DFT results

When Ba4GaTaO8 [Cmmm, orthorhombic] is calculated with DFT-LDA, the mean electron effective mass is 0.50 electron masses.
When Cr7Pb [I4/mmm] is calculated with r2SCAN meta-GGA (remark: doubtful: it relaxed to a cell whose proportions differ from the given one's by over 8%), the net magnetic moment is 1.51 μB per atom.